Computed values

Formula  Space group  Method  Result
hexagonal ThCuSn  P6_3/mmc, hexagonal  r²SCAN+rVV10  energy of formation -0.5 eV per atom
K2Se (111) (Fm-3m)/B6O (0001) (R-3m) heterostructure  -  r²SCAN+rVV10 with HSE06 band edges  valence offset (film less substrate) -0.492 eV; conduction offset (film less substrate) -0.335 eV